DFT (r2SCAN) run on GaTiRu2 [P4/mmm] finished: shear modulus = 104 GPa, elastic modulus (E) = 270 GPa, Poisson's ratio = 0.30, mass per unit volume = 9.52 g/cc, bulk modulus B = 230 GPa, universal anisotropy index A^U = 0.15
DFT (r2SCAN) run on Al3AgLa [Cmcm] finished: shear modulus = 39.9 GPa, elastic modulus (E) = 103 GPa, Poisson's ratio = 0.29, mass per unit volume = 5.18 g/cc, bulk modulus B = 80.5 GPa, universal anisotropy index A^U = 1.0
DFT (r2SCAN) run on ScZr2Ru5Si2 [P4/mbm] finished: imaginary part of the dielectric constant due to interband transitions at 0.5 eV = 41, imaginary part of the dielectric constant due to interband transitions at 0.75 eV = 15, imaginary part of the dielectric constant due to interband transitions at 1 eV = 17, imaginary part of the dielectric constant due to interband transitions at 1.25 eV = 22, imaginary part of the dielectric constant due to interband transitions at 1.5 eV = 27, imaginary part of the dielectric constant due to interband transitions at 2 eV = 25
DFT (r2SCAN) run on ordered AgIn0.5Al0.5 [P4/mmm] finished: Ag-site V_zz = 1.76 ×10²¹ V/m², EFG asymmetry parameter η at the Ag site = 0.00, In-site V_zz = 5.13 ×10²¹ V/m², EFG asymmetry parameter η at the In site = 0.00, absolute value of the nuclear quadrupole coupling constant of indium = 95.7 MHz, highest nuclear quadrupole resonance frequency of indium = 15.9 MHz